Calculated properties

Formula & Symmetry & Case & Method & Remark & Result \\
\hline
PtNb & Pmmm & - & r2SCAN meta-GGA & - & B$_{0}$ 231 GPa \\
K2HgSe2 & C2/m & - & r2SCAN+rVV10 & - & cell volume per atom 34.0 Å³/atom \\
Ti4ZnN2 & Cmcm & - & r2SCAN meta-GGA & - & ρ 5.51 g/cm3; energy relative to the most stable decomposition products 16 meV per atom; cohesive energy per atom 5.54 eV atom⁻¹; Fermi-level density of states 0.34 per eV per atom \\
In$_{2}$AgAsSe$_{2}$ & I$\bar{4}$m2 & (001)-oriented surface & r2SCAN+rVV10 & - & ionization energy 5.34 eV \\
Pb$_{2}$Hf$_{2}$ScN$_{2}$ & P2/m & - & r2SCAN meta-GGA & - & ρ 10.75 g/cm3; cohesive energy per atom 5.72 eV atom⁻¹; Fermi-level density of states 0.296 per eV per atom \\
TaMo4ReS12 & P-6 & interstitial H & a hydrogen-like model (on r2SCAN+rVV10's band mass) & a hydrogen-like estimate & E$_{C}$ − E$_{D}$ 0.05 eV; deepest defect transition level, from the nearer of the VBM and CBM 0.05 eV \\
Mg9W12(OH)2S24Br16 & P3 & - & r2SCAN meta-GGA & - & ρ 5.16 g/cm3; energy relative to the most stable decomposition products 14 meV per atom; cohesive energy per atom 4.55 eV atom⁻¹ \\
La3SiTe2 & C2/c & (10-1) surface & r2SCAN+rVV10 & - & specific surface energy 0.69 J/m² \\